Simulation summary

When MnFe₃O₅ (space group Cmcm, no. 63) (at T = 300 K) is calculated with r2SCAN+U, the phonon frequency below which 50% of the heat is carried is 82 cm-1 and the phonon frequency below which 90% of the heat is carried is 259 cm-1. We ran r²SCAN on 4H-ZnS (space group P63mc) (at 300 K) and found that its phonon frequency below which 50% of the heat is carried is 51 cm-1 and its phonon frequency below which 90% of the heat is carried is 101 cm-1. When ussingite (Na₂AlSi₃O₈(OH)) (at T = 300 K) is calculated with r²SCAN, the phonon frequency below which 50% of the heat is carried is 63 cm-1 and the phonon frequency below which 90% of the heat is carried is 389 cm-1. We ran r2SCAN+rVV10 on SrYScTe₄ (space group P2/m, no. 10) (at T = 600 K) and found that its phonon frequency below which 50% of the heat is carried is 45 cm-1 and its phonon frequency below which 90% of the heat is carried is 106 cm-1. We ran r²SCAN on Ta₂Ru₃Sn₂ (space group R3m, no. 160) (at T = 300 K) and found that its phonon frequency below which 50% of the heat is carried is 66 cm-1 and its phonon frequency below which 90% of the heat is carried is 149 cm-1. When MnV₂Se₄ (space group C2/m, no. 12) (at T = 600 K) is calculated with r²SCAN, the phonon frequency below which 50% of the heat is carried is 62 cm-1 and the phonon frequency below which 90% of the heat is carried is 127 cm-1. We ran r²SCAN on Ca₃SiO (space group Pnma, no. 62) (at T = 600 K) and found that its phonon frequency below which 50% of the heat is carried is 101 cm-1 and its phonon frequency below which 90% of the heat is carried is 295 cm-1. We ran r2SCAN+U on Cs₂MnF₅ (space group P4/mmm, no. 123) (at T = 300 K) and found that its phonon frequency below which 50% of the heat is carried is 44 cm-1 and its phonon frequency below which 90% of the heat is carried is 292 cm-1. We ran r²SCAN on Sr₃Ga₂O₆ (space group I4/mmm, no. 139) (at T = 600 K) and found that its phonon frequency below which 50% of the heat is carried is 79 cm-1 and its phonon frequency below which 90% of the heat is carried is 349 cm-1. When Ca5Si2N6 (space group C2/m) (at 300 K) is calculated with r²SCAN, the phonon frequency below which 50% of the heat is carried is 115 cm-1 and the phonon frequency below which 90% of the heat is carried is 375 cm-1. We ran r²SCAN on CuMnTeS (space group R3m) (at 300 K) and found that its phonon frequency below which 50% of the heat is carried is 34 cm-1 and its phonon frequency below which 90% of the heat is carried is 82 cm-1. We ran r²SCAN on Cu₆GeNbS₈ (space group P6₃mc, no. 186) (at T = 300 K) and found that its phonon frequency below which 50% of the heat is carried is 33 cm-1 and its phonon frequency below which 90% of the heat is carried is 52 cm-1. When BaCa₃Te₄ (space group P6₃/mmc, no. 194) (at T = 600 K) is calculated with r2SCAN+rVV10, the phonon frequency below which 50% of the heat is carried is 48 cm-1 and the phonon frequency below which 90% of the heat is carried is 91 cm-1. We ran r2SCAN+rVV10 on MgSiS₃ (space group P2₁/m, no. 11) (at T = 300 K) and found that its phonon frequency below which 50% of the heat is carried is 63 cm-1 and its phonon frequency below which 90% of the heat is carried is 212 cm-1. When Hf₃ZrO₈ (space group P1, no. 1) (at T = 600 K) is calculated with r²SCAN, the phonon frequency below which 50% of the heat is carried is 69 cm-1 and the phonon frequency below which 90% of the heat is carried is 357 cm-1. We ran r²SCAN on cubic spinel zinc thioindate (at T = 600 K) and found that its phonon frequency below which 50% of the heat is carried is 33 cm-1 and its phonon frequency below which 90% of the heat is carried is 94 cm-1. When BaAl₂P₂ (space group P2₁/c, no. 14) (at T = 600 K) is calculated with r²SCAN, the phonon frequency below which 50% of the heat is carried is 37 cm-1 and the phonon frequency below which 90% of the heat is carried is 154 cm-1. We ran r²SCAN on LiMnAs (space group P4/nmm, no. 129) (at T = 300 K) and found that its phonon frequency below which 50% of the heat is carried is 60 cm-1 and its phonon frequency below which 90% of the heat is carried is 176 cm-1. We ran r2SCAN+rVV10 on Ca₃BiN (space group P6₃/mmc, no. 194) (at T = 300 K) and found that its phonon frequency below which 50% of the heat is carried is 79 cm-1 and its phonon frequency below which 90% of the heat is carried is 220 cm-1. When Ni₁₉Ge₁₂ (space group C2, no. 5) (at T = 300 K) is calculated with r²SCAN, the phonon frequency below which 50% of the heat is carried is 49 cm-1 and the phonon frequency below which 90% of the heat is carried is 163 cm-1. We ran r²SCAN on magnesium monosulfide (space group R3m, no. 160) (at T = 600 K) and found that its phonon frequency below which 50% of the heat is carried is 91 cm-1 and its phonon frequency below which 90% of the heat is carried is 175 cm-1. We ran r2SCAN+rVV10 on RbDy₂Cl₇ (space group Pnma, no. 62) (at T = 300 K) and found that its phonon frequency below which 50% of the heat is carried is 29 cm-1 and its phonon frequency below which 90% of the heat is carried is 129 cm-1. When Ca2BrClF2 (space group P4mm) (at 600 K) is calculated with r2SCAN+rVV10, the phonon frequency below which 50% of the heat is carried is 74 cm-1 and the phonon frequency below which 90% of the heat is carried is 251 cm-1. We ran r²SCAN on TlCuAsO₄ (space group C2/c, no. 15) (at T = 600 K) and found that its phonon frequency below which 50% of the heat is carried is 49 cm-1 and its phonon frequency below which 90% of the heat is carried is 387 cm-1.